DFT results

Formula	Space group	Method	Result
ordered Ba0.5Sr0.5Zn	P4/mmm, tetragonal	r2SCAN	electron occupation of the 5p subshell per barium atom 6.0; centroid of the occupied Ba 5p PDOS (E_F = 0) -14.04 eV; electron occupation of the 3d subshell per zinc atom 10; centroid of the occupied Zn 3d PDOS (E_F = 0) -7.20 eV
Ca3Mg3Ga8	Immm	r2SCAN	electron occupation of the 4s subshell per gallium atom 1.2; centroid of the occupied Ga 4s PDOS (E_F = 0) -6.60 eV; electron occupation of the 4p subshell per gallium atom 2.6; centroid of the occupied Ga 4p PDOS (E_F = 0) -3.04 eV
SrCuMn2Se4	Cmcm, orthorhombic	r2SCAN	electron occupation of the 3d subshell per copper atom 9.7; centroid of the occupied Cu 3d PDOS (E_F = 0) -2.40 eV; electron occupation of the 3d subshell per manganese atom 5.3; centroid of the occupied Mn 3d PDOS (E_F = 0) -3.43 eV; electron occupation of the 4p subshell per selenium atom 5.1; centroid of the occupied Se 4p PDOS (E_F = 0) -2.97 eV
Ni2MnSnO6	R3, rhombohedral	r²SCAN+U	electron occupation of the 5p subshell per tin atom 0.9; Sn 5p-band center vs. VBM (occupied states) -4.92 eV; electron occupation of the 2p subshell per oxygen atom 5.1; O 2p-band center vs. VBM (occupied states) -3.25 eV
K	Cmcm	r2SCAN	electron occupation of the 3p subshell per potassium atom 6.0; centroid of the occupied K 3p PDOS (E_F = 0) -16.32 eV
C7H7Cl2CuN7	P-1	r²SCAN+rVV10	electron occupation of the 1s subshell per hydrogen atom 0.7; H 1s-band center vs. VBM (occupied states) -5.90 eV; electron occupation of the 3p subshell per chlorine atom 5.7; Cl 3p-band center vs. VBM (occupied states) -1.47 eV
Ni4CuZn3	R-3m, rhombohedral	r2SCAN	electron occupation of the 3d subshell per nickel atom 9.1; centroid of the occupied Ni 3d PDOS (E_F = 0) -1.82 eV; electron occupation of the 3d subshell per copper atom 9.8; centroid of the occupied Cu 3d PDOS (E_F = 0) -2.99 eV; electron occupation of the 3d subshell per zinc atom 10; centroid of the occupied Zn 3d PDOS (E_F = 0) -7.45 eV
(NO)(BrOF4)	Pnma	r²SCAN+rVV10	electron occupation of the 2p subshell per nitrogen atom 2.4; N 2p-band center vs. VBM (occupied states) -7.83 eV; electron occupation of the 4p subshell per bromine atom 2.2; Br 4p-band center vs. VBM (occupied states) -5.76 eV; electron occupation of the 2p subshell per oxygen atom 4.1; O 2p-band center vs. VBM (occupied states) -4.60 eV
RbAcPd6O8	Pm-3	r2SCAN	electron occupation of the 4d subshell per palladium atom 8.6; centroid of the occupied Pd 4d PDOS (E_F = 0) -2.67 eV; electron occupation of the 2p subshell per oxygen atom 4.8; centroid of the occupied O 2p PDOS (E_F = 0) -3.99 eV
CoNiIrGa	F-43m, cubic	r2SCAN	electron occupation of the 3d subshell per cobalt atom 7.8; centroid of the occupied Co 3d PDOS (E_F = 0) -2.39 eV; electron occupation of the 3d subshell per nickel atom 8.7; centroid of the occupied Ni 3d PDOS (E_F = 0) -2.48 eV; electron occupation of the 5d subshell per iridium atom 8.2; centroid of the occupied Ir 5d PDOS (E_F = 0) -3.26 eV
VNi5Rh6	Immm, orthorhombic	r2SCAN	electron occupation of the 3d subshell per vanadium atom 3.8; centroid of the occupied V 3d PDOS (E_F = 0) -2.50 eV; electron occupation of the 3d subshell per nickel atom 8.7; centroid of the occupied Ni 3d PDOS (E_F = 0) -2.18 eV; electron occupation of the 4d subshell per rhodium atom 8.3; centroid of the occupied Rh 4d PDOS (E_F = 0) -3.01 eV
Ce5C2Cl9	P-1, triclinic	r²SCAN+U	electron occupation of the 5d subshell per cerium atom 1.6; electron occupation of the 4f subshell per cerium atom 1.2; Ce 4f-band center vs. VBM (occupied states) -0.34 eV; electron occupation of the 2p subshell per carbon atom 3.0; C 2p-band center vs. VBM (occupied states) -2.37 eV; electron occupation of the 3p subshell per chlorine atom 5.4